We ran r2SCAN on amorphous InGaZnO_x (In/Ga/Zn molar ratio 3/1/1) (free of defects) (remark: such values missed their lab check, which had only other elements; a learned potential made the glass) and found that its ¹¹⁵In NMR quadrupolar coupling C_Q (mean absolute value, averaged over 8 melt-quench models) is 201 MHz, its smallest site-averaged ¹¹⁵In C_Q magnitude among 8 quenched models is 186 MHz, its largest site-averaged ¹¹⁵In C_Q magnitude among 8 quenched models is 214 MHz and its 1σ of the mean absolute ¹¹⁵In C_Q over 8 quenched samples is 9 MHz.